CaK₂H₃F (space group Immm) was studied in DFT (r2SCAN), where its formation enthalpy equals -1.2 eV per atom.

Ga₂RhLa (space group P2₁/m) was studied in DFT (r2SCAN), where its average La Bader charge equals 1.42 e, its average Rh Bader charge equals -1.19 e and its average Ga Bader charge equals -0.11 e.

Rb2SeBr4Cl2 (space group I4/mmm) was studied in r2SCAN+rVV10, where its valence-band separation E_v1 − E_v2 equals 0.21 eV.

YCoNiSi2 (space group I-4m2) was studied in DFT (r2SCAN), where its bulk modulus equals 144 GPa.